DFT results

Bi5SbTe9, two-dimensional (2D) nanosheet, in-plane strain: -0.5%, biaxial; MACE-MPA-0 (machine-learned potential); E_strained − E_unstrained 0.356 meV per atom; avg. in-plane σ2D (tension > 0) -0.339 N/m
orthorhombic TaVAsP (Imm2); vdW-DF-cx (remark: doubtful: it includes the strain energy of another functional's geometry); E_form -0.65 eV atom⁻¹
cubic CaY (Pm-3m); DFT-PBEsol; DOS within ~0.2 eV of EF 1.692 states/eV per atom; average electron speed at the Fermi level 2.323 10⁵ m/s
rhombohedral ordered MgIn0.5Al1.5O4 (R-3m), biaxial ε∥ = -3%, (10-10) plane; SevenNet-l3i5 (machine-learned potential); atomic volume 10.2 A^3/atom
AgInSnO4 (Pmc21); MACE-MPA-0 (machine-learned potential); modulus of rigidity (Hill average) 19.38 GPa; Young's modulus (Voigt–Reuss–Hill average) 54.53 GPa; VRH Poisson's ratio 0.407; longitudinal wave speed cL in a polycrystal 4.180 km s⁻¹; S-wave velocity of the polycrystalline material 1.655 km s⁻¹; elastic-constant Debye temperature TD 233.9 K
monoclinic Ti7NiSi8 (Pm), biaxial ε∥ = +2.4%, (001) plane; DFT-PBEsol; DOS within ~0.4 eV of EF 0.619 states/eV per atom; E_strained − E_unstrained 11.68 meV per atom; mean in-plane stress (negative in compression) 5.243 GPa
tetragonal ordered Mg2Si0.5Ge0.5 (P4/mmm), +3% axial strain along [100] at fixed cross-section; LDA (VWN); calculated bandgap energy 0.00 eV
orthorhombic TiWO5 (Amm2), biaxial ε∥ = -2.4%, (001) plane; DFT (r2SCAN); lattice parameter a 3.672 Å; lattice parameter b 3.712 Å; lattice parameter c 12.99 Å; crystal density 5.849 g/cc; avg. NN distance rNN 1.850 Å; smallest first-neighbour distance of oxygen 1.785 Å
GeSb2Te4, two-dimensional (2D) nanosheet, in-plane strain: -0.75%, biaxial; DFT-PBEsol (remark: doubtful); electron affinity 4.06 eV
trigonal PbZnI4 (P3m1), biaxial ε∥ = -2.4%, (0001) plane; CHGNet 0.3.0+D3(BJ) (machine-learned potential); atomic volume 34.7 A^3/atom
tetragonal ordered W0.75Mo0.25O3 (P4), +2% strain applied along the [001] axis; DFT-PBEsol; lattice parameter a 5.222 Å; lattice parameter c 8.040 Å; crystal density 6.358 g/cc; avg. NN distance rNN 1.822 Å; smallest first-neighbour distance of oxygen 1.727 Å; maximum first-shell bond length around oxygen 1.902 Å
hexagonal HfMnGe (P-62m), +1.5% axial strain along [0001] at fixed cross-section; DFT-PBEsol; magnetic moment 0.72 μ_B/atom
monoclinic Ge2SnN4 (Pm); DFT (LDA) (remark: doubtful: it includes the strain energy of another functional's geometry); E_form -0.20 eV atom⁻¹
brannerite-type CdV2O6, biaxial ε∥ = +3%, (010) plane; PET-OMat-S (machine-learned potential); E_strained − E_unstrained 5.758 meV per atom; mean in-plane stress (negative in compression) 1.812 GPa
orthorhombic ordered Zr0.5Hf0.5C (Pmmn); DFT-PBEsol; atomic volume 12.5 A^3/atom
cubic Cu3TaSe4 (P-43m); r2SCAN+rVV10; atomic volume 22.1 A^3/atom